Computed values

Q: What does r²SCAN+SOC give for a neutral Ba interstitial in monoclinic Ba2CaTaO6 (C2/m, #12) (supercell size: 30 atoms)?
A: The density of states within about 0.4 eV of the Fermi level is 0.528 states/eV per atom.